DFT results

RPBE//rev-vdW-DF2 run on CH2N* → CH2* + N* on Mo(110) finished: activation barrier from the adsorbed reactant = 1.05 eV
rev-vdW-DF2 run on CH3CNHC* → CH3CNC* + H* on Ru(0001) (remark: this method missed its lab check) finished: activation barrier from the adsorbed reactant = 1.16 eV